## a-InGaZnO (In:Ga:Zn = 2:3:1), O atom (bonded to 1 In, 1 Ga and 1 Zn; 3.51 Å from the defect) at interstitial H (charge -1; as H on metal; nearest metals Ga at 1.7 Å, Zn at 1.8 Å, Ga at 2.7 Å, Ga at 3.1 Å and In at 3.2 Å)
LAK on r²SCAN geometries results
remark: such values missed their lab check; a learned potential made the glass; usually not the lowest form at this charge
¹⁷O C_Q: 5.84 MHz